According to r2SCAN+rVV10, the etch step *Hf + *OH + HCl(g) → *Hf-Cl + H2O(g) (HCl turning OH into H2O) on aminated monoclinic HfO2(001) surface carrying 3.8 μ-NH2 and 3.8 μ-OH groups per nm² (simulation cell with a 1.06 nm² cross-section parallel to the surface) (remark: other bonds change too; the surface is metastable, as it has a lower form) has a zero-point correction to the reaction energy (from the separated reactants to the separated products) of 0.03 eV.